Simulation summary

The reaction Si-Si + H2O → Si-OH + H-Si of one molecule with one Si-Si bond in a-SiOₓ (x = 1.75, Si40O70 model) (at one 2.32 Å bond picked for a low transition state and as typical, with the attacked Si bonded to 3 O and 1 Si, and the leaving Si to 3 O and 1 Si at angles of 103°, 111° and 119° to the bond) was studied in r2SCAN+rVV10 (remark: this method missed its lab check on reaction energies; the glass is a bond-switching model; other bonds change too), where its ΔE_rxn (vs. free molecule + empty glass, negative = favourable) equals -0.48 eV.
the reaction iPr-amd* → CH3CH(CH3)NC(CH2)NCH(CH3)CH3* + H* on Si-terminated CoSi2(111) (iPr-amd: N,N'-diisopropylacetamidinate) was studied in rev-vdW-DF2 (remark: not checked against measurements), where its Δ_rE for separately adsorbed species equals 0.18 eV.
Within r2SCAN+rVV10, the etch step (*Ge)2(*SiH)GeH + O(g) → (*Ge)2(*SiH)Ge• + OH(g) (O• taking H) on Si0.5Ge0.5(100)-2×1 with one H saturating the dangling bond of each dimer atom (A_cell = 1.22 nm²) (remark: not checked against measurements; a structure isn't fully relaxed; one random arrangement of the alloy; other bonds change too) is found to have an energy of the adsorbed products relative to the separated reactants of -3.83 eV and an energy required to desorb the volatile reaction product of 2.32 eV.
CH3O* dissociation into CH3* + O* on ScSi(010) (Sc/Si termination, c < a < b setting) was studied in rev-vdW-DF2 (remark: not checked against measurements; the program warned about an electronic state), where its Δ_rE for separately adsorbed species equals -0.75 eV.
Within rev-vdW-DF2//r2SCAN+rVV10, the reaction Ru(chd)(CO)3 → C9H7O3Ru* + H* (by C-H scission; Ru(chd)(CO)3 = tricarbonyl(1,3-cyclohexadiene)ruthenium) at a full inhibitor layer of 3-hexyne (bound by hexyne → C6H9* + ½ H2; 3.2 per nm²), less one molecule per cell, on Ru(0001) (clean surface) (in-plane cell area 1.57 nm²) (remark: not checked against measurements; a product has no bond to the surface, and might desorb) is found to have a ΔE_rxn (separated reactants → adsorbed products) of 0.64 eV.
Within RPBE//rev-vdW-DF2, the reaction Ru(CH3C(CH2)CH3)Cl3* → RuCl3* + CH3C(CH2)CH3* on Al-terminated RuAl(100) (remark: this method puts whole depositions too far uphill; a bond is so stretched that an adsorbate may be little more than its pieces) is found to have a Δ_rE for separately adsorbed species of 0.48 eV.
Within PBE0-D3(BJ) on r2SCAN+rVV10 geometries, the reaction P-O + H2O → P-OH + H-O of one molecule with one P-O bond in PSG with a cation fraction P/(P + Si) of 1/9 (model Si32P4O74) (at one 1.56 Å bond of the attacked PO4 unit, selected for low transition-state energy, the leaving O bridging 1 P and 1 Si at an angle of 153°) (remark: the same calculation in r2SCAN+rVV10 missed its lab check on reaction energies; the glass is a bond-switching model) is found to have a ΔE_rxn (vs. free molecule + empty glass, negative = favourable) of -0.09 eV.
*SiClI → *SiCl + *I on Mo3Si(110) (Si-terminated) was studied in r2SCAN+rVV10//rev-vdW-DF2 (remark: not checked against measurements), where its Δ_rE for separately adsorbed species equals -0.19 eV.